Computed values

| crystal | symmetry | theory | calculated direct gap Eg^dir [eV] | calculated E_gap with SO coupling [eV] | calculated Eg^dir (with SOC) [eV] |
|---|---|---|---|---|---|
| BiInGa2S6 | No. 15 | hybrid DFT (HSE06) | 2.52 | 2.06 | 2.25 |